formula	space group	system	method	remark	Seebeck coefficient at 600 K and a carrier concentration of 1e+18 cm⁻³ [μV/K]	Seebeck coefficient at 600 K and a carrier concentration of 1e+19 cm⁻³ [μV/K]	Seebeck coefficient at 600 K and a carrier concentration of 1e+20 cm⁻³ [μV/K]	Seebeck coefficient at 600 K and a carrier concentration of 1e+21 cm⁻³ [μV/K]
Pu2C3-type diyttrium tricarbide	-	free carriers (electrons)	r2SCAN + SOC	The undoped crystal's own electrons and holes change the coefficient by 10 μV/K or more up to 10²¹ per cm³ at 300 K, up to 10²¹ at 600 K and up to 10²¹ at 900 K, and the second set's often at heavier doping and lower temperature too. Those values hang on the overlap, and on giving electrons and holes the same relaxation time. r2SCAN can close a real gap. HSE06 gives these bands no gap	-15	-16	-19	-41
scandium(III) selenite (Sc2(SeO3)3)	P6_3/m	free carriers (electrons)	HSE06 + SOC	-	-620	-422	-230	-70